Calculated properties

formula & case & theory & remark & surface stress f$_{xx}$ (x along the 5.11 Å cell edge, tensile > 0) [N/m] & tension-positive surface stress at right angles to the cell's 5.11 Å side [N/m] & surface shear stress magnitude along the 5.11 Å cell vector [N/m] \\
\hline
free-standing Hf$_{0.5}$Zr$_{0.5}$O$_{2}$ slab (parent phase: monoclinic P21/c, orientation: (010), cation layers: 6) & layered Hf/Zr ordering, 3 adsorbed H$_{2}$O per face, 27 Å² surface cell & r²SCAN+rVV10 & not checked against measurements & -1.12 & -1.20 & 0.62 \\